HfSn₄O₁₀(0 1 0) surface (Cmmm) by r²SCAN => surface energy 1.35 J m⁻²